Within DFT (LDA), Ca3Au8 in Im-3m (at 6 GPa) is found to have a density of states N(E) averaged over approximately E_F ± 0.4 eV of 0.415 states/eV per atom.

InGaN2 in P3m1, #156 (-1% biaxial strain in the (10-10) plane) was studied in GFN1-xTB (tight binding) (remark: without LO-TO splitting), where its top zone-centre optical mode equals 476 cm⁻¹.